Formula	System	Method	Remark	log₁₀ of the reaction probability per gas-surface collision at 300 °C, without blocking by the layer
the reaction Si3H8* → SiH3SiH2* + SiH3* on Si-terminated tetragonal MoSi2(112) precovered with 9.7 CO per nm²	1.24 nm² cell	harmonic transition-state theory on RPBE//rev-vdW-DF2	the layer has a lower arrangement that the search missed; the surface itself rearranges; counts from the reactant's rearranged layer; may include a further rebuilding of the surface; only an estimate, as no saddle converged	-33.1
reaction Ru(C6H6)(tmm)* → Ru(C6H6)* + tmm* on Ru(0001) precovered with 7.5 CO per nm²	1.59 nm² cell, tmm: trimethylenemethane	harmonic transition-state theory on RPBE//rev-vdW-DF2	the path may rise further; only an estimate, as no saddle converged; may be too fast, as any rise to the separated fragments isn't counted	-61.1